PBEsol run on intermetallic PtTlBi (F-43m, cubic), wavelength: 633, thickness: 10 finished: chroma √(a*² + b*²) = 17, α_sol (flat surface) = 31 %, daylight transmittance at a film thickness of 10 nm = 28 %, hyperbolic window width ΔE = 0.00 eV, polarization-dependent reflectance difference (633 nm) = 0 points, mean absorption cross section per unit volume of a small sphere in water at wavelengths from 400 to 700 nm = 21.3 μm² per μm³
PBEsol run on YPd2In (Fm-3m), wavelength: 633, thickness: 10 finished: chroma √(a*² + b*²) = 27, α_sol (flat surface) = 35 %, luminous transmittance T_lum at a film thickness of 10 nm = 62 %, hyperbolic window width ΔE = 0.00 eV
PBE run on intermetallic MgPt₄In₄ (R-3m, rhombohedral), wavelength: 633, thickness: 10 finished: chroma √(a*² + b*²) = 14, α_sol (flat surface) = 32 %, luminous transmittance T_lum at a film thickness of 10 nm = 39 %, hyperbolic window width ΔE = 0.00 eV
PBE run on intermetallic LiMg₂Ga (Fm-3m, cubic), wavelength: 250, thickness: 10 finished: chroma √(a*² + b*²) = 2, α_sol (flat surface) = 28 %, luminous transmittance T_lum at a film thickness of 10 nm = 9 %, hyperbolic window width ΔE = 0.00 eV
PBE run on Sr6PdPt (P312), wavelength: 633, thickness: 10 finished: chroma √(a*² + b*²) = 15, α_sol (flat surface) = 40 %, daylight transmittance at a film thickness of 10 nm = 56 %, hyperbolic window width ΔE = 0.00 eV, polarization-dependent reflectance difference (633 nm) = 2 points
r²SCAN+rVV10 run on ThGeSe (I4/mmm, tetragonal), wavelength: 633, thickness: 10 finished: chroma √(a*² + b*²) = 6, α_sol (flat surface) = 54 %, daylight transmittance at a film thickness of 10 nm = 42 %, hyperbolic window width ΔE = 0.88 eV, polarization-dependent reflectance difference (633 nm) = 14 points
r²SCAN run on intermetallic TiRh₂ (Pnma, orthorhombic), wavelength: 633, thickness: 10 finished: chroma √(a*² + b*²) = 3, α_sol (flat surface) = 40 %, daylight transmittance at a film thickness of 10 nm = 14 %, hyperbolic window width ΔE = 0.00 eV, polarization-dependent reflectance difference (633 nm) = 3 points
PBE run on SrTl3 (Pm-3m), wavelength: 633, thickness: 10 finished: chroma √(a*² + b*²) = 7, α_sol (flat surface) = 16 %, luminous transmittance T_lum at a film thickness of 10 nm = 45 %, hyperbolic window width ΔE = 0.00 eV
PBE run on strontium nickel silicide (SrNi₂Si₂) (I4/mmm, tetragonal), wavelength: 800, thickness: 10 finished: chroma √(a*² + b*²) = 5, α_sol (flat surface) = 43 %, daylight transmittance at a film thickness of 10 nm = 43 %, hyperbolic window width ΔE = 0.00 eV, polarization-dependent reflectance difference (800 nm) = 3 points
PBE run on barium iridium carbide (Ba₂IrC₂) (P-3m1, trigonal), wavelength: 633, thickness: 10 finished: chroma √(a*² + b*²) = 1, α_sol (flat surface) = 62 %, luminous transmittance T_lum at a film thickness of 10 nm = 46 %, hyperbolic window width ΔE = 0.00 eV
r²SCAN run on KBa2Ge2Cl (Cmmm), wavelength: 633, thickness: 10 finished: chroma √(a*² + b*²) = 7, α_sol (flat surface) = 68 %, daylight transmittance at a film thickness of 10 nm = 49 %, hyperbolic window width ΔE = 0.08 eV, polarization-dependent reflectance difference (633 nm) = 17 points
PBEsol run on yttrium scandium selenide (YScSe₂) (P-3m1, trigonal), wavelength: 633, thickness: 10 finished: chroma √(a*² + b*²) = 22, α_sol (flat surface) = 55 %, luminous transmittance T_lum at a film thickness of 10 nm = 60 %, hyperbolic window width ΔE = 0.00 eV
PBEsol run on half-Heusler MgNiSb (F-43m), wavelength: 633, thickness: 200 finished: chroma √(a*² + b*²) = 31, α_sol (flat surface) = 45 %, daylight transmittance at a film thickness of 200 nm = 3 %, hyperbolic window width ΔE = 0.00 eV, polarization-dependent reflectance difference (633 nm) = 0 points
PBEsol run on IrGaSi (F-43m), wavelength: 532, thickness: 10 finished: chroma √(a*² + b*²) = 20, α_sol (flat surface) = 31 %, daylight transmittance at a film thickness of 10 nm = 47 %, hyperbolic window width ΔE = 0.00 eV, polarization-dependent reflectance difference (532 nm) = 0 points
PBEsol run on scandium rhodium oxide (Sc₂RhO₂) (I4/mmm, tetragonal), wavelength: 633, thickness: 10 finished: chroma √(a*² + b*²) = 15, α_sol (flat surface) = 56 %, daylight transmittance at a film thickness of 10 nm = 53 %, hyperbolic window width ΔE = 0.45 eV, polarization-dependent reflectance difference (633 nm) = 14 points
r²SCAN run on ZrNiAl (P-62m), wavelength: 633, thickness: 10 finished: chroma √(a*² + b*²) = 2, α_sol (flat surface) = 43 %, daylight transmittance at a film thickness of 10 nm = 17 %, hyperbolic window width ΔE = 0.29 eV, polarization-dependent reflectance difference (633 nm) = 2 points, mean absorption cross section per unit volume of a small sphere in water at wavelengths from 400 to 700 nm = 11.6 μm² per μm³
PBEsol run on scandium titanium iridium phosphide (ScTiIr₅P₂) (P4/mmm, tetragonal), wavelength: 450, thickness: 10 finished: chroma √(a*² + b*²) = 0.00, α_sol (flat surface) = 43 %, daylight transmittance at a film thickness of 10 nm = 10 %, hyperbolic window width ΔE = 0.07 eV, polarization-dependent reflectance difference (450 nm) = 3 points
r²SCAN run on CaTl2 (P63/mmc), wavelength: 633, thickness: 10 finished: chroma √(a*² + b*²) = 1, α_sol (flat surface) = 38 %, daylight transmittance at a film thickness of 10 nm = 14 %, hyperbolic window width ΔE = 0.00 eV, polarization-dependent reflectance difference (633 nm) = 6 points
PBEsol run on intermetallic CaTl₂Pb (I4/mmm, tetragonal), wavelength: 633, thickness: 10 finished: chroma √(a*² + b*²) = 3, α_sol (flat surface) = 24 %, daylight transmittance at a film thickness of 10 nm = 21 %, hyperbolic window width ΔE = 0.00 eV, polarization-dependent reflectance difference (633 nm) = 1 points
PBEsol run on 4H(b)-tantalum(IV) selenide, wavelength: 633, thickness: 200 finished: chroma √(a*² + b*²) = 13, α_sol (flat surface) = 60 %, daylight transmittance at a film thickness of 200 nm = 1 %, hyperbolic window width ΔE = 0.00 eV, polarization-dependent reflectance difference (633 nm) = 6 points
PBE run on Ta2W5Ru (Fmmm), wavelength: 633, thickness: 10 finished: chroma √(a*² + b*²) = 3, α_sol (flat surface) = 35 %, daylight transmittance at a film thickness of 10 nm = 15 %, hyperbolic window width ΔE = 0.00 eV, polarization-dependent reflectance difference (633 nm) = 3 points, mean absorption cross section per unit volume of a small sphere in water at wavelengths from 400 to 700 nm = 10.5 μm² per μm³
r²SCAN run on intermetallic Nb₃Mo₄Pd (Im-3m, cubic), wavelength: 633, thickness: 10 finished: chroma √(a*² + b*²) = 4, α_sol (flat surface) = 30 %, daylight transmittance at a film thickness of 10 nm = 18 %, hyperbolic window width ΔE = 0.00 eV, polarization-dependent reflectance difference (633 nm) = 0 points, mean absorption cross section per unit volume of a small sphere in water at wavelengths from 400 to 700 nm = 11.1 μm² per μm³
PBEsol run on zirconium aluminum antimonide (ZrAlSb) (Pnma, orthorhombic), wavelength: 633, thickness: 10 finished: chroma √(a*² + b*²) = 4, α_sol (flat surface) = 44 %, luminous transmittance T_lum at a film thickness of 10 nm = 19 %, hyperbolic window width ΔE = 0.00 eV
PBE run on intermetallic LiGaAl (Cmcm, orthorhombic), wavelength: 250, thickness: 10 finished: chroma √(a*² + b*²) = 5, α_sol (flat surface) = 26 %, luminous transmittance T_lum at a film thickness of 10 nm = 7 %, hyperbolic window width ΔE = 0.00 eV
r²SCAN run on thorium aluminum carbide (Th₂Al₂C₃) (C2/m, monoclinic), wavelength: 633, thickness: 10 finished: chroma √(a*² + b*²) = 3, α_sol (flat surface) = 56 %, daylight transmittance at a film thickness of 10 nm = 29 %, hyperbolic window width ΔE = 0.00 eV, polarization-dependent reflectance difference (633 nm) = 7 points
PBE run on intermetallic CaInSn₂ (P4/mmm, tetragonal), wavelength: 633, thickness: 10 finished: chroma √(a*² + b*²) = 1, α_sol (flat surface) = 19 %, luminous transmittance T_lum at a film thickness of 10 nm = 22 %, hyperbolic window width ΔE = 0.00 eV
PBEsol run on intermetallic Pd₂Cu₂Zn₃Sn₂ (R-3m, rhombohedral), wavelength: 800, thickness: 10 finished: chroma √(a*² + b*²) = 7, α_sol (flat surface) = 31 %, daylight transmittance at a film thickness of 10 nm = 24 %, hyperbolic window width ΔE = 0.00 eV, polarization-dependent reflectance difference (800 nm) = 18 points
r²SCAN run on Ra5Ba (Cmmm), wavelength: 633, thickness: 10 finished: chroma √(a*² + b*²) = 8, α_sol (flat surface) = 41 %, daylight transmittance at a film thickness of 10 nm = 41 %, hyperbolic window width ΔE = 0.00 eV, polarization-dependent reflectance difference (633 nm) = 0 points
r²SCAN run on thallium oxide (Tl₄O) (P-3m1, trigonal), wavelength: 633, thickness: 10 finished: chroma √(a*² + b*²) = 6, α_sol (flat surface) = 38 %, daylight transmittance at a film thickness of 10 nm = 29 %, hyperbolic window width ΔE = 0.00 eV, polarization-dependent reflectance difference (633 nm) = 15 points
r²SCAN run on MoP2 (Cmc21), wavelength: 633, thickness: 10 finished: chroma √(a*² + b*²) = 1, α_sol (flat surface) = 54 %, daylight transmittance at a film thickness of 10 nm = 21 %, hyperbolic window width ΔE = 0.03 eV, polarization-dependent reflectance difference (633 nm) = 7 points
PBEsol run on magnesium aluminum silicide (Mg₄Al₄Si₃) (Immm, orthorhombic), wavelength: 300, thickness: 10 finished: chroma √(a*² + b*²) = 5, α_sol (flat surface) = 20 %, daylight transmittance at a film thickness of 10 nm = 12 %, hyperbolic window width ΔE = 0.00 eV, polarization-dependent reflectance difference (300 nm) = 12 points
r²SCAN run on intermetallic Zr₂VRe₃ (R-3m, rhombohedral), wavelength: 633, thickness: 10 finished: chroma √(a*² + b*²) = 1, α_sol (flat surface) = 39 %, daylight transmittance at a film thickness of 10 nm = 11 %, hyperbolic window width ΔE = 0.00 eV, polarization-dependent reflectance difference (633 nm) = 3 points, mean absorption cross section per unit volume of a small sphere in water at wavelengths from 400 to 700 nm = 8.6 μm² per μm³